Computed values

formula; space group; theory; result
Pt3YO6; Cmmm; DFT (r2SCAN); "interband ε2 (0.5 eV) 0.20; interband ε2 (0.75 eV) 0.21; interband ε2 (1 eV) 0.91; interband ε2 (1.25 eV) 6.8; interband ε2 (1.5 eV) 4.3; interband ε2 (2 eV) 6.7"
Rb2CdCl2F2; I4/mmm; r2SCAN+rVV10; "mean Bader charge (Rb) 0.87 e; mean Bader charge (Cd) 1.37 e; mean Bader charge (Cl) -0.74 e; mean Bader charge (F) -0.81 e"
ordered CoAs0.5P0.5; Pmc2_1; DFT (r2SCAN); volume 12.3 Å³/atom
Na2FeRuO6; P21/c; hybrid DFT (HSE06); theoretical band gap 0.00 eV